Simulation summary

disordered RuO2 layer on Ru(0001), with 3.8 OH per nm² (a model of ruthenium's native oxide), reaction TiCl4 → TiCl3* + Cl*, 1.57 nm² cell by rev-vdW-DF2//r2SCAN+rVV10 (remark: not checked against measurements; a structure isn't fully relaxed; its electronic state is in doubt; one patch of a glass that a learned potential made; the reference surface relaxed to a lower form) → annealed-surface reaction energy, separated reactants to adsorbed products -1.36 eV
polar Pca2₁ phase of ZrO2 with 6.25 cat.% Gd and compensating vacancies on 1.56% of O sites, (001) film at -1% biaxial strain, one quasi-random Zr30Gd2O63 cell by HSE06 on r2SCAN+rVV10 geometries (remark: not checked against measurements; 4f levels left out) → calculated band gap (counting any defect levels) 5.1 eV
amorphous In-Ga oxide (In:Ga = 1:5), O atom (bonded to 3 Ga; 3.14 Å from the defect) at an O vacancy (charge +2; the missing O was bonded to 1 In and 3 Ga; nearest metals In at 2.0 Å, Ga at 2.2 Å, Ga at 2.4 Å, Ga at 2.8 Å and Ga at 3.3 Å) by r2SCAN (remark: such values missed their lab check; a learned potential made the glass; includes a lasting rearrangement of the glass) → ¹⁷O quadrupole coupling constant (C_Q) 6.79 MHz, ηQ 0.50
amorphous In-Ga-Zn oxide (In:Ga:Zn = 1:3:6), O atom (bonded to 1 In, 1 Ga and 1 Zn; 2.71 Å from the defect) at an O vacancy (charge 0; the missing O was bonded to 1 In, 1 Ga and 1 Zn; nearest metals Ga at 1.7 Å, In at 1.8 Å, Zn at 2.5 Å, Zn at 3.3 Å and Zn at 3.5 Å) by r2SCAN (remark: not checked against measurements; a learned potential made the glass; with the core hole its sign may differ) → initial-state ΔBE(O 1s) vs. the O mean in the defect-free film -0.21 eV, ΔEB(O 1s, initial state) with respect to the same site in the defect-free cell 0.30 eV
gaseous TaEtCl3⁻, triplet, anion of: trichloro(ethyl)tantalum by ωB97X-D3(BJ) (remark: a ground state's spin is unsure) → r(Ta-C) (center to ligand) 2.181 Å, r(Ta-Cl) (center to ligand) 2.394 Å, C-Ta-Cl bond angle (min.) 101 deg, largest C–Ta–Cl bond angle 107 deg, smallest Cl–Ta–Cl bond angle 110 deg, largest chlorine–tantalum–chlorine bond angle 115 deg
tetragonal (P42/nmc) ZrO2 with Mg on 6.25% of the cation sites and compensating vacancies on 3.12% of the O sites, clamped to the polar phase's (001) plane at 0% biaxial strain, in its own lowest orientation, one quasi-random Zr30Mg2O62 cell by HSE06 on r2SCAN+rVV10 geometries (remark: not checked against measurements; the tetragonal cell is distorted, and is tetragonal only on average) → calculated band gap (counting any defect levels) 5.6 eV
3C-CSi (F-43m), N interstitial, in its lowest form at each charge by DD-r2SCAN (remark: not checked against measurements) → lowest eigenvalue of the elastic dipole tensor in charge state 0 (positive for lattice expansion) 9.1 eV, median of the three elastic dipole tensor eigenvalues for the defect with charge 0 (positive when the crystal tends to expand) 12.5 eV, largest principal value of the elastic dipole tensor in charge state 0 (positive for lattice expansion) 28.8 eV
clean Ru(0001) surface, reaction Ru(chd)(CO)3 → Ru(chd)(CO)3* (between the inhibitors; Ru(chd)(CO)3 = tricarbonyl(1,3-cyclohexadiene)ruthenium) at a full inhibitor layer of ethanol (bound by EtOH → C2H5O* + ½ H2; 5.7 per nm²), less one molecule per cell,, 1.57 nm² cell, gas at 10 Pa by transition-state theory on optB88-vdW//r2SCAN+rVV10 (remark: not checked against measurements; from a constrained structure, not a true saddle; other bonds change too; the top may be a constrained point on the way into the layer; with estimated vibrations) → common logarithm of the net per-site reaction rate in s⁻¹ at 150 °C, competition from other reactions ignored -8.2, common logarithm of the net per-site reaction rate in s⁻¹ at 250 °C, competition from other reactions ignored -7.3, common logarithm of the net per-site reaction rate in s⁻¹ at 350 °C, competition from other reactions ignored -6.7
Ca and Hf co-doped wurtzite AlN (4.17% and 4.17% of cation sites, respectively), stress-free, one quasi-random Al44Ca2Hf2N48 cell by r2SCAN+rVV10 → Q_Bader(Al), mean 2.50 e, Q_Bader(Ca), mean 1.42 e, Q_Bader(Hf), mean 2.34 e, Q_Bader(N), mean -2.45 e
interstitial H near the Al2O3/Al0.25Ga0.75N(0001) interface, 4.6 Å into the Al0.25Ga0.75N from interface 1, the Ga face, (0001), of Al0.25Ga0.75N against Al2O3, bonded to 1 N at charge +1, bonded to 1 Al + 2 Ga at charge -1 by HISS (remark: one site in one model; its depth differs with its charge; the same calculation in HSE06 missed its lab check) → ε(+1/-1) − E_VBM, Al0.25Ga0.75N 3.43 eV
intermediate in the gas-phase ligand-exchange reaction MoO2Br2 + BH3 → MoH(O)2Br + BH2Br, singlet, whose only reacting bonds are the old Mo-Br and the new Mo-H, off the path by PBE0-D3(BJ)//ωB97X-D3(BJ) (remark: not checked against measurements) → H(298 K) − ΣH(free reactants, 298 K) -83.8 kJ/mol
anatase TiO2 (101) (bulk I41/amd, free-standing slab, 5 cation layers), bare by one-shot HSE06 on r2SCAN+rVV10 orbitals and geometries (remark: not checked against measurements) → E_surf (mean of both faces) 0.6 J/m2
cleavage of the Ti-N bond by aqueous F⁻ in the Ti(OH)3-NH2 cluster model of an oxidized Ti nitride surface, 3 further explicit waters, etchant at 1 mol/L, a path on which the metal first binds the new group by ωB97M-V/C-PCM//B3LYP-D4 (remark: this method missed its lab check; the metal has fewer neighbors than in many solids, so may react far more easily than its film; the metal may hold too few waters; ωB97M-V's barriers on metals are below measured ones) → free energy of activation ΔG_act (25 °C, max. rise from reactants or any prior minimum) 13.3 kJ/mol, log10 of the Eyring rate constant per bond (s⁻¹) at 25 °C and 1 M etchant 10.5
the gas-phase reaction CH2NCCH → CHCNCH + H by PBE0-D3(BJ) → ΔHr(T = 298 K) 401.6 kJ/mol, entropy change of the reaction at 298 K and 1 bar 119 J/(mol K)
low-density non-crystalline InGaZnO4 (mass density 5.24 g/cm³), O atom (bonded to 2 In and 1 Ga; 3.88 Å from the defect) at interstitial H (charge +1; as a hydroxyl; nearest metals Zn at 2.4 Å, In at 2.6 Å, Zn at 2.6 Å, Zn at 2.8 Å and In at 2.9 Å) by HSE06 on r2SCAN geometries (remark: such values missed their lab check; a learned potential made the glass) → ¹⁷O quadrupole coupling constant (C_Q) 5.91 MHz
unimolecular decomposition of FeBr2(g) to FeBr(g) and Br(g) by ωB97M-V//ωB97X-D3(BJ) (remark: not checked against measurements; a ground state's spin is unsure) → energy required to break the bond at T = 0 K 4.12 eV
zinc-blende InAs (F-43m), Ga on In's site, neutral, 1e20 defects/cm³ by PBEsol (partly with r2SCAN force constants) + T-matrix and Boltzmann transport (remark: the same calculation in r2SCAN missed its lab check; the host's gap nearly or wholly closes in this functional) → ⟨τph-def⁻¹⟩ at 0.5 THz (mass difference only) 0.012 ns⁻¹, ⟨τph-def⁻¹⟩ at 1 THz (mass difference only) 0.33 ns⁻¹, ⟨τph-def⁻¹⟩ at 1.5 THz (mass difference only) 6.9 ns⁻¹, ⟨τph-def⁻¹⟩ at 2 THz (mass difference only) 13 ns⁻¹
[Fe(H2O)6]³⁺ + H2NSO3⁻ ⇌ [Fe(H2NSO3)(H2O)5]²⁺ + H2O in water, ligand, in any protonation state: sulfamate by PBE0-D3(BJ)/SMD//B3LYP-D4 with 12 explicit outer waters (remark: the same calculation in ωB97M-V/SMD missed its lab check; the method's mean absolute error on like measurements is 2.2 log units) → log stability constant (log₁₀ K) at 25 °C 0.1
Ir_2 cluster on α-cristobalite SiO2(101) (2.4 OSiMe3/nm², 2.4 OH/nm²), lowest form found, unreacted with the surface by PBEsol (remark: the same calculation in r2SCAN+rVV10 missed its lab check; may include a change of the surface itself; an atom lies within the surface; rests on an intact structure that is metastable against reacting with the surface) → binding energy per atom relative to isolated adatoms (positive = bound) 0.72 eV, E_detach (one atom to an isolated adatom) 1.45 eV, per-atom energy with the bulk metal as zero 5.05 eV, average energy per atom needed to remove all atoms of the cluster from the surface to vacuum as free atoms 3.33 eV
(110) surface of RuAl with 4.0 terrace F per nm², etch step *AlF2 + *F → AlF3(g) (the Al is an adatom, and takes F from the terrace), 1.00 nm² cell by r2SCAN+rVV10 (remark: r2SCAN+rVV10's magnetism here may be an artefact) → Bader charge of the reacting F atom in the activated complex -0.87 e
yttrium copper antimonide (YCuSb2) (P4/nmm), r2SCAN structure by r2SCAN → product of bulk resistivity and electron mean free path for current along a, with constant mean free path 14.3 ×10⁻¹⁶ Ω m², ρλ along the c axis at constant λ 56.2 ×10⁻¹⁶ Ω m², ρλ (constant λ, from direction-averaged σ) 19.0 ×10⁻¹⁶ Ω m²
molybdenum silicide (MoSi2) (I4/mmm), nitrogen atoms inserted at random interstitial positions, 3.2 per 100 lattice sites by PBEsol → smallest nearest-neighbour separation between nitrogen atoms 2.59 Å, minimum N–Mo nearest-neighbor distance 1.99 Å, minimum N–Si nearest-neighbor distance 1.76 Å, smallest nearest-neighbour separation between molybdenum atoms 3.01 Å, minimum Mo–Si nearest-neighbor distance 2.40 Å, smallest nearest-neighbour separation between silicon atoms 2.46 Å
reactant complex of the gas-phase reaction Al(CH3CH(CH3)O)(CH3)2 + HOSiH2OSiH2OH → Al(OSiH2OSiH2OH)(CH3)2 + CH3CH(CH3)OH, singlet; second reactant: a molecular model of a pair of neighbouring silanols; surface modeled: silica by ωB97X-D3(BJ) → Al–O separation for the bond that undergoes scission in the reaction 1.76 Å, Mayer bond order for the aluminum–oxygen bond that undergoes cleavage in the reaction 0.86, H–O separation for the bond that undergoes scission in the reaction 0.99 Å, Mayer bond order for the hydrogen–oxygen bond that undergoes cleavage in the reaction 0.85, Al–O separation for the bond created by the reaction 3.64 Å, MBO of the Al–O bond that forms in the reaction 0.04
intermetallic Pt2Al3 (P-3m1) by r2SCAN with spin–orbit coupling (remark: not checked against measurements) → ballistic conductance per unit area across the (0001) plane 0.298 ×10¹⁵ S/m², ballistic conductance per unit area across the (10-10) plane 0.471 ×10¹⁵ S/m², ballistic conductance per unit area across the (11-20) plane 0.477 ×10¹⁵ S/m², ballistic conductance per unit area across the (10-11) plane 0.422 ×10¹⁵ S/m², orientation-averaged ballistic conductance per unit area 0.422 ×10¹⁵ S/m²